Crystal & measured & Theory & Remark & Result \\
\hline
film of Sn(100) on lithium niobate-structured LiTaO$_3$(10$\bar{1}$0) & - & r2SCAN+rVV10 with HSE06 band edges & - & electron barrier 1.04 eV \\
NiZn contact to β-Ga$_2$O$_3$(001) & - & r2SCAN with HSE06 band edges & this method failed its lab check & electron barrier 1.14 eV; hole barrier 3.05 eV \\
film of Ir(111) on wurtzite-structured GaN(11$\bar{2}$0) & Ir on GaN: Schottky barrier for electrons 1.12 eV & r2SCAN+rVV10 with HSE06 band edges & - & electron barrier 1.51 eV \\
TiSb$_2$ contact to ZnO(10$\bar{1}$0) & - & r2SCAN with HSE06 band edges & this method failed its lab check & electron barrier -0.47 eV; hole barrier 2.97 eV \\
film of Ir(001) on shcherbinaite-structured V$_2$O$_5$(001) & - & r2SCAN+rVV10 with HSE06 band edges & - & electron barrier 0.46 eV \\
YRh$_2$ contact to BeTe(001) & - & r2SCAN with HSE06 band edges & this method failed its lab check & electron barrier 1.49 eV; hole barrier 0.92 eV \\
Zr3Ga2 on Si(110) & - & r2SCAN with HSE06 band edges & this method failed its lab check & electron barrier 0.33 eV; hole barrier 0.79 eV \\
CuS on 4H-SiC(000-1) & - & r2SCAN with HSE06 band edges & this method failed its lab check & electron barrier 1.08 eV; hole barrier 2.06 eV \\